With r2SCAN molecular dynamics, we obtain for one impact of a neutral 25 eV Ar atom on bare Si(100), with buckled dimers (p(2×2)) (incident at 30° from the normal, on a line that passes 0.69 Å from Si at the top and 1.27 Å from Si 1.4 Å below the top, slab at 0 K, depths below the host's highest atom, negative above it) (remark: one trajectory, not a mean) a kinetic energy of the projectile (at 1.2 fs) of 25.01 eV, a kinetic energy of the projectile (at 7.1 fs) of 24.84 eV, a kinetic energy of the projectile (at 13.1 fs) of 23.93 eV, a kinetic energy of the projectile (at 19.2 fs) of 20.97 eV, a kinetic energy of the projectile (at 26.3 fs) of 11.09 eV and a kinetic energy of the projectile (at 37.7 fs) of 5.10 eV.